Computed values

NbV2O6 (P-3m1), on the lattice of NbZr2O6 / DFT (PBE) / nearest-neighbor distance averaged over all atoms: 2.079 angstrom / mean bond length between the V site and its 8 nearest neighbours: 2.228 angstrom
BaSr2MgGe2O8 (P-3m1), on the lattice of BaSr2MgSi2O8 / DFT (PBE) / nearest-neighbor distance averaged over all atoms: 1.927 angstrom / mean bond length between the Ge site and its 4 nearest neighbours: 1.758 angstrom
LiTa₂O₅ (#59), on the lattice of LiV2O5 / PBE+D3(BJ) / nearest-neighbor distance averaged over all atoms: 1.897 angstrom / mean first-shell distance ⟨R⟩ for the Ta site: 1.819 angstrom
Heusler MnPt₂Al (#225), on the lattice of MnAu2Al / DFT (PBEsol) / nearest-neighbor distance averaged over all atoms: 2.734 angstrom / mean bond length between the Pt site and its 8 nearest neighbours: 2.734 angstrom
ZrSn₂PtSe₈, ultrathin sheet, +2.25% biaxial strain in its plane / DFT (PBEsol) / nearest-neighbor distance averaged over all atoms: 2.599 angstrom / thickness t measured between outermost atomic centres: 3.147 angstrom / minimum distance from Sn to its nearest neighbors: 2.707 angstrom / maximum first-shell bond length around tin: 2.730 angstrom
WCrO₆ (#35), +5.4% shear strain between [010] and [001] / DFT (PBE) / nearest-neighbor distance averaged over all atoms: 1.715 angstrom / minimum distance from W to its nearest neighbors: 1.773 angstrom / maximum first-shell bond length around tungsten: 2.165 angstrom
InGa₂AlS₄ (#156), on the lattice of InGa2AlSe4 / PBE+D3(BJ) / nearest-neighbor distance averaged over all atoms: 2.442 angstrom / mean bond length between the S site and its 3 nearest neighbours: 2.442 angstrom
WN (P-6m2), on the lattice of TaN / DFT (PBE) / nearest-neighbor distance averaged over all atoms: 2.236 angstrom / mean bond length between the W site and its 6 nearest neighbours: 2.236 angstrom
TaVS₂Se₂ (#156), on the lattice of TaReS2Se2 / PBE+D3(BJ) / nearest-neighbor distance averaged over all atoms: 2.455 angstrom / mean bond length between the V site and its 6 nearest neighbours: 2.438 angstrom
LuAgV₄O₁₂ (#2), +1% biaxial strain in the (001) plane, other dimensions held / DFT (PBEsol) / nearest-neighbor distance averaged over all atoms: 1.764 angstrom / minimum distance from O to its nearest neighbors: 1.618 angstrom / maximum first-shell bond length around oxygen: 2.032 angstrom
PtAl (#221), on the lattice of NiAl / DFT (PBE) / nearest-neighbor distance averaged over all atoms: 2.505 angstrom / mean bond length between the Pt site and its 8 nearest neighbours: 2.505 angstrom
Mg₂AsBr (#160), on the lattice of Mg2AsCl / DFT (PBE) / nearest-neighbor distance averaged over all atoms: 2.549 angstrom / mean bond length between the Br site and its 4 nearest neighbours: 2.795 angstrom
ordered W₀.₅Mo₀.₅Se₂ (#187), +1.6% biaxial strain in the (0001) plane, other dimensions held / rev-vdW-DF2 / nearest-neighbor distance averaged over all atoms: 2.554 angstrom / minimum distance from Se to its nearest neighbors: 2.551 angstrom / maximum first-shell bond length around selenium: 2.557 angstrom
Sn2O3 (P21/c), on the lattice of Pb2O3 / DFT (r2SCAN) / nearest-neighbor distance averaged over all atoms: 2.116 angstrom / mean first-shell distance ⟨R⟩ for the Sn site: 2.178 angstrom
CsCl-type MnHg (#221), +3% biaxial strain in the (111) plane, other dimensions held / DFT (PBE) / nearest-neighbor distance averaged over all atoms: 2.866 angstrom / minimum distance from Mn to its nearest neighbors: 2.866 angstrom / maximum first-shell bond length around manganese: 2.942 angstrom
Sn₂VS₄Se₂, ultrathin sheet / DFT (PBE) / nearest-neighbor distance averaged over all atoms: 2.497 angstrom / thickness t measured between outermost atomic centres: 3.275 angstrom / unit-cell edge length a: 3.636 angstrom / lattice constant b: 19.30 angstrom / mean bond length between the Sn site and its 6 nearest neighbours: 2.647 angstrom
Ni₇Au (#123), -4.5% biaxial strain in the (001) plane, other dimensions held / DFT (PBE) / nearest-neighbor distance averaged over all atoms: 2.409 angstrom / minimum distance from Ni to its nearest neighbors: 2.362 angstrom / maximum first-shell bond length around nickel: 2.564 angstrom
ordered W₀.₂₅Mo₀.₇₅O₂ (#65), on the lattice of WRu3O8 / DFT (PBE) / nearest-neighbor distance averaged over all atoms: 1.943 angstrom / mean bond length between the Mo site and its 6 nearest neighbours: 2.005 angstrom
Cd₃Zn₃S₄Se₂ (#156), -3% biaxial strain in the (0001) plane, other dimensions held / DFT (PBE) / nearest-neighbor distance averaged over all atoms: 2.410 angstrom / minimum distance from Zn to its nearest neighbors: 2.317 angstrom / maximum first-shell bond length around zinc: 2.441 angstrom
TiSi₂N₄ (#9), on the lattice of GeSi2N4 / DFT (PBE) / nearest-neighbor distance averaged over all atoms: 1.752 angstrom / mean bond length between the Ti site and its 4 nearest neighbours: 1.897 angstrom
Zr3Ti3In2C2 (P-4m2), +2.25% biaxial strain in the (001) plane, other dimensions held / DFT (PBE) / nearest-neighbor distance averaged over all atoms: 2.399 angstrom / minimum distance from Zr to its nearest neighbors: 2.262 angstrom / maximum first-shell bond length around zirconium: 2.282 angstrom
Li2SiO3 (Cmc21), -3.6% biaxial strain in the (001) plane, other dimensions held / DFT (r2SCAN) / nearest-neighbor distance averaged over all atoms: 1.688 angstrom / minimum distance from O to its nearest neighbors: 1.583 angstrom / maximum first-shell bond length around oxygen: 1.679 angstrom
LaAlO₃ (#156), on the lattice of GdAlO3 / PBE+D3(BJ) / nearest-neighbor distance averaged over all atoms: 2.021 angstrom / mean bond length between the La site and its 6 nearest neighbours: 2.335 angstrom
WSe2, sheet, +4% biaxial strain in its plane / DFT (PBEsol) / nearest-neighbor distance averaged over all atoms: 2.551 angstrom / thickness t measured between outermost atomic centres: 3.254 angstrom / minimum distance from W to its nearest neighbors: 2.551 angstrom / maximum first-shell bond length around tungsten: 2.551 angstrom
Ga₂PBi (#160), -3% uniaxial strain along [0001], other dimensions held / DFT (PBE) / nearest-neighbor distance averaged over all atoms: 2.466 angstrom / minimum distance from Ga to its nearest neighbors: 2.347 angstrom / maximum first-shell bond length around gallium: 2.734 angstrom
Sc₂GeSiO₇ (#8), +4.5% shear strain between [010] and [001] / DFT (PBE) / nearest-neighbor distance averaged over all atoms: 1.765 angstrom / minimum distance from Sc to its nearest neighbors: 2.056 angstrom / maximum first-shell bond length around scandium: 2.254 angstrom
zincblende AlP (#216), on the lattice of GaP / DFT (PBEsol) / nearest-neighbor distance averaged over all atoms: 2.355 angstrom / mean bond length between the Al site and its 4 nearest neighbours: 2.355 angstrom
MnCoP (#62), -2.25% biaxial strain in the (001) plane, other dimensions held / DFT (PBE) / nearest-neighbor distance averaged over all atoms: 2.238 angstrom / minimum distance from P to its nearest neighbors: 2.165 angstrom / maximum first-shell bond length around phosphorus: 2.477 angstrom
Ba2ZrTiO6 (P4/mmm), +2% uniaxial strain along [110], other dimensions held / DFT (PBE) / nearest-neighbor distance averaged over all atoms: 2.212 angstrom / minimum distance from Ba to its nearest neighbors: 2.877 angstrom / maximum first-shell bond length around barium: 3.003 angstrom
Ti₄CrAlN₂ (#187), +1% uniaxial strain along [0001], other dimensions held / DFT (PBEsol) / nearest-neighbor distance averaged over all atoms: 2.242 angstrom / minimum distance from Cr to its nearest neighbors: 2.735 angstrom / maximum first-shell bond length around chromium: 2.934 angstrom
CuBiSbCl (#156), on the lattice of CuBiAsCl / PBE+D3(BJ) / nearest-neighbor distance averaged over all atoms: 2.510 angstrom / mean first-shell distance ⟨R⟩ for the Sb site: 2.508 angstrom
RbFeF₄ (#123), +3% biaxial strain in the (001) plane, other dimensions held / DFT (r2SCAN) / nearest-neighbor distance averaged over all atoms: 2.123 angstrom / minimum distance from Rb to its nearest neighbors: 3.126 angstrom / maximum first-shell bond length around rubidium: 3.126 angstrom